First-principles data

Crystal & Space group & Functional & Remark & Result \\
\hline
YV4Mn3O12 & C2/m & PBE+U & - & largest local magnetic moment (spin contribution) 4.590 μB \\
chromium phosphide & I4/mmm & HSE06 & - & computed band gap 0.00 eV \\
CdZrO2Se & P4/mmm & PBEsol & - & mass density 5.794 g cm⁻³; mean nearest-neighbor separation 2.331 Å; lattice parameter a 4.013 Å; lattice parameter c 5.598 Å; mean distance d_avg of the 4 nearest atoms from the Zr site 2.007 Å \\
ordered GaTe0.25Se0.25S0.5 & Fmm2 & SevenNet-0 (machine-learned potential) & without LO-TO splitting & ω_max(Γ) 334 cm⁻¹ \\